First-principles data

cubic PbTe(100) grown on monoclinic ZrO2(11-1) by r²SCAN+rVV10 with HSE06 band edges => VBM of PbTe relative to ZrO2 2.99 eV, CBM of PbTe relative to ZrO2 -1.82 eV